First-principles data

We ran PBEsol on the HfMoGe(210) surface in Pnma and found that its WF is 4.44 eV.